When the gas-phase dissociation BCl2(OiPr) → BCl(OiPr) + Cl is calculated with CCSD(T)//ωB97X-D3(BJ) (remark: not checked against measurements), the BDE at 0 K is 5.12 eV.

We ran r2SCAN-D4//ωB97X-D3(BJ) on the gas-phase dissociation O2CH → HCO + O (parent molecule: the neutral radical of the formato ligand) (remark: not checked against measurements) and found that its BDE at 0 K is 4.59 eV.

We ran PBE0-D3(BJ)//ωB97X-D3(BJ) on RhO3 → RhO2 + O (gas phase) (remark: not checked against measurements; the double hybrid and the other functionals disagree) and found that its BDE at 0 K is 3.11 eV.

When the gas-phase dissociation TaCl4(acac) → TaCl4 + acac (acac: acetylacetonato) is calculated with r2SCAN-D4//ωB97X-D3(BJ) (remark: not checked against measurements), the BDE at 0 K is 4.40 eV.

When SiF3(NH3) → SiF2(NH3) + F (gas phase) is calculated with B2GP-PLYP-D3(BJ)//ωB97X-D3(BJ) (remark: not checked against measurements), the BDE at 0 K is 4.28 eV.

When the gas-phase dissociation MoH(CO)4 → Mo(CO)4 + H is calculated with B2GP-PLYP-D3(BJ)//ωB97X-D3(BJ) (remark: not checked against measurements), the BDE at 0 K is 1.51 eV.

We ran PBE0-D3(BJ)//ωB97X-D3(BJ) on cleavage of the BH(OH)–OH bond in gas-phase BH(OH)2 (remark: not checked against measurements) and found that its BDE at 0 K is 6.21 eV.

When the gas-phase dissociation V(O)Me → VMe + O is calculated with ωB97M-V//ωB97X-D3(BJ) (remark: not checked against measurements; unsure, as CCSD(T) disagrees), the BDE at 0 K is 6.24 eV.

We ran r2SCAN-D4//ωB97X-D3(BJ) on the gas-phase dissociation InMe2Et → InMeEt + CH3 (remark: not checked against measurements) and found that its BDE at 0 K is 2.39 eV.

We ran CCSD(T)//ωB97X-D3(BJ) on cleavage of the P(OH)–OH bond in gas-phase P(OH)2 (remark: not checked against measurements) and found that its BDE at 0 K is 4.03 eV.

We ran r2SCAN-D4//ωB97X-D3(BJ) on the gas-phase dissociation MoF4(OH) → MoF3(OH) + F (remark: not checked against measurements) and found that its BDE at 0 K is 4.64 eV.

We ran r2SCAN-D4//ωB97X-D3(BJ) on the gas-phase dissociation AlMe(iBu) → Al(iBu) + CH3 (remark: not checked against measurements) and found that its BDE at 0 K is 2.08 eV.

When SiHFCl2 → SiHFCl + Cl (gas phase) is calculated with ωB97M-V//ωB97X-D3(BJ) (remark: not checked against measurements), the BDE at 0 K is 4.93 eV.

When Al(OSiH3)(g) dissociating to Al(g) and SiH3O(g) is calculated with ωB97M-V//ωB97X-D3(BJ) (remark: not checked against measurements), the BDE at 0 K is 5.97 eV.

We ran B2GP-PLYP-D3(BJ)//ωB97X-D3(BJ) on the gas-phase dissociation Ni(C2Me2)(CO)3 → Ni(C2Me2)(CO)2 + CO (C2Me2: 2-butyne) (remark: not checked against measurements) and found that its BDE at 0 K is 1.07 eV.

We ran CCSD(T)//ωB97X-D3(BJ) on the gas-phase dissociation BMe(NMe3) → B(NMe3) + CH3 (remark: not checked against measurements) and found that its BDE at 0 K is 3.53 eV.